Q: What does r2SCAN+rVV10 give for SrCp2 adsorbed on α-cristobalite SiO2(101) with 4.9 single silanols per nm² (molecularly adsorbed at 0.61 per nm²) (remark: this method missed its lab check)?
A: The adsorption energy, negative when adsorption is favourable is -1.70 eV.